WC predicts that PdNi3(110) [Pmmm] (8.3 Å slab) has a density of states within about 0.2 eV of the Fermi level of 1.717 states/eV per atom, a spin polarisation near the Fermi level of -82.26 % and a largest spin moment on one atom of 0.753 μB.

PBE gives the (001) surface of Sc2AlAs3 [Immm] (11.5 Å film) (remark: doubtful) a density of states within about 0.2 eV of the Fermi level of 0.101 states/eV per atom.

PBE predicts that GeSiCSn [R3m] has a density of states within about 0.2 eV of the Fermi level of 0.031 states/eV per atom.

PW91+SOC gives a (10-10) film of Zn (about 11 Å thick, with In for the outermost Zn) a density of states within about 0.2 eV of the Fermi level of 0.343 states/eV per atom.

rev-vdW-DF2 predicts that rock-salt yttrium monoantimonide(110) [Fm-3m] (8.7 Å slab) has a density of states within about 0.2 eV of the Fermi level of 0.245 states/eV per atom.

PBEsol gives ordered W0.6Mo0.4(110) [C2/m] (4.2 Å slab) a density of states within about 0.2 eV of the Fermi level of 1.000 states/eV per atom.

PBE gives the (100) surface of PtNiSi2 [Pmn21] (7.0 Å film) a density of states within about 0.2 eV of the Fermi level of 0.435 states/eV per atom.

WC predicts that MoGeSi(110) [I4mm] (6.8 Å slab) has a density of states within about 0.2 eV of the Fermi level of 0.699 states/eV per atom.

AM05 predicts that the (010) surface of TiSi [Cmmm] (8.4 Å film) has a density of states within about 0.2 eV of the Fermi level of 0.880 states/eV per atom.

r2SCAN gives CoCu(11-20) [P-6m2] (4.9 Å slab) a density of states within about 0.2 eV of the Fermi level of 0.534 states/eV per atom, a spin polarisation near the Fermi level of -36.69 % and a largest spin moment on one atom of 2.054 μB.

WC predicts that a (001)-oriented slab of NaHg (roughly 8 Å in thickness, outermost Hg sites occupied by Pb) has a density of states within about 0.2 eV of the Fermi level of 0.395 states/eV per atom.

LDA predicts that Fe3Co(010) [Cmmm] (4.0 Å slab) has a density of states within about 0.2 eV of the Fermi level of 1.034 states/eV per atom, a spin polarisation near the Fermi level of -45.27 % and a largest spin moment on one atom of 2.590 μB.